[r2SCAN+rVV10] C10H11BrO (space group P21): mean C Bader volume = 9.8 Å^3, mean H Bader volume = 6.2 Å^3, mean O Bader volume = 15.2 Å^3, mean Br Bader volume = 33.8 Å^3